Calculated properties

Within PBEsol, Hf3Ta3BC5 (Cm) (-1.6% biaxial strain in the (001) plane) is found to have a density of states within about 0.4 eV of the Fermi level of 0.268 states/eV per atom, an energy relative to the unstrained cell of 11.55 meV/atom and a mean in-plane stress, positive in tension of -10.23 GPa. BaCuF4 (Cmc21) (+1% uniaxial strain along [100]) was studied in PBE, where its density of states within about 0.4 eV of the Fermi level equals 0.329 states/eV per atom. tetragonal CoNiSi4 (cobalt nickel silicide) (I41/amd) was studied in PW91, where its density of states within about 0.4 eV of the Fermi level equals 0.189 states/eV per atom. orthorhombic HfSnSe4 (hafnium tin selenide) (Imma) was studied in AM05, where its density of states within about 0.4 eV of the Fermi level equals 0.281 states/eV per atom.